DFT results

r²SCAN+U run on Ca2CoO6V (P21/m, #11) finished: formation energy = -2.53 eV/atom
r²SCAN run on AlAu3La2Zn4 (P-4m2, #115) finished: formation energy = -0.59 eV/atom
r²SCAN run on Ho5Pt4 (Pnma) finished: formation energy = -1.30 eV/atom
r²SCAN run on C2FeSc2 (C2/m, #12) finished: formation energy = -0.45 eV/atom
r²SCAN run on Al2B28Zn (P1, #1) finished: formation energy = -0.04 eV/atom
r²SCAN+U run on Ca3Fe4Mo6O24 (P-1, #2) finished: formation energy = -2.13 eV/atom
r²SCAN run on La5Ni (Cmcm) finished: formation energy = -0.04 eV/atom
r²SCAN run on Ca2BiTaO6 (R-3) finished: formation energy = -2.75 eV/atom
r²SCAN run on BiPd6Y12 (Im-3, #204) finished: formation energy = -0.69 eV/atom
r²SCAN+rVV10 run on Bi2InRb3S6 (C2/m, #12) finished: formation energy = -0.99 eV/atom
r²SCAN+rVV10 run on AgRb2Te4V (Fddd, #70) finished: formation energy = -0.71 eV/atom
r²SCAN+rVV10 run on C4H8MoNO3S2 (P21, #4) finished: formation energy = -0.54 eV/atom
r²SCAN run on HfIn5Pd (P4/mmm, #123) finished: formation energy = -0.26 eV/atom
r²SCAN run on InZr2 (P63/mmc, #194) finished: formation energy = -0.34 eV/atom
r²SCAN+U run on F6KLiMn2 (R3, #146) finished: formation energy = -2.98 eV/atom
r²SCAN+rVV10 run on C12H18N2O4 (P-1, #2) finished: formation energy = -0.29 eV/atom